Computed values

We ran PBE on Ta₁₃Sn₃ (Fm3̄, no. 202) and found that its shear modulus is 67 GPa and its modulus of elasticity is 178 GPa.

We ran PBE on YPt₂In (P6₃/mmc, no. 194) and found that its theoretical density is 11.97 g/cm^3, its energy above the lowest-energy combination of other phases is -35 meV/atom, its cohesive energy of the solid is 5.35 eV per atom and its N(EF) is 0.59 per eV per atom.

We ran PBEsol+DMFT at 600 K on FeF₄ (P2₁/c, no. 14) (double counting: following, kelvin: 600) and found that its magnetic-ion share of the DMFT DOS at the gap edge where that share is smaller (0 if gapless or if a wide band sets the gap) is 57 %.

We ran r2SCAN+rVV10 on Na2Pb2S3 (R-3m) and found that its formation energy from the elements is -0.72 eV per atom.